Computed values

| formula | space group | system | theory | result | experimental value |
|---|---|---|---|---|---|
| IrRh6Zn | P4/mmm | neutral zinc vacancy defect, 32-atom cell | DFT (LDA) | electronic DOS in a window of about ±0.4 eV centered on the Fermi energy 1.164 states/eV per atom | - |
| monoclinic Ag2CO3 | - | indium incorporated on the silver sublattice, 1 in 12 | DD-RSH-CAM | calculated max. energy gap near E_F 2.931 eV; calculated energy separation between the highest filled and lowest empty states 2.931 eV | undoped Ag2CO3 (monoclinic, P21/m): band gap = 2.5 eV |
| Y3AgZn2 | P4/mmm | (110) facet, 10.0 Å film | DFT (r2SCAN) | surface energy 1.14 J/m² | - |
| Ga2SSe2 | Cm | neutral selenium vacancy defect (3-fold site), 30-atom cell | GW (G0W0@r2SCAN) | calculated max. energy gap near E_F 1.053 eV; calculated energy separation between the highest filled and lowest empty states 1.053 eV | - |
| TiMoReS6 | Cm | - | rVV10 | enthalpy of formation -0.98 eV atom⁻¹ | - |
| AgSi2As3 | Cc | - | DFT (r2SCAN) | enthalpy of formation -0.02 eV atom⁻¹ | - |
| RbScS2 | - | (11-20)-oriented slab, about 10 Å thick, with K for the outermost Rb | hybrid DFT (HSE06) | IP 4.97 eV | - |
| AlBN2 | Pc | (010) facet, 5.6 Å film | HISS | calculated energy gap 4.41 eV | - |